When an O atom (bonded to 3 In and 1 Ga; 2.66 Å from the defect) at interstitial H (charge +1; as a hydroxyl; nearest metals Zn at 2.4 Å, In at 2.6 Å, In at 2.9 Å, In at 3.1 Å and Ga at 3.2 Å) in reduced-density amorphous InGaZnO<sub>4</sub> (ρ = 5.24 g cm⁻³) is calculated with HSE06 on r2SCAN geometries (remark: such values missed their lab check; a learned potential made the glass), the ¹⁷O quadrupolar coupling constant C_Q is -3.23 MHz.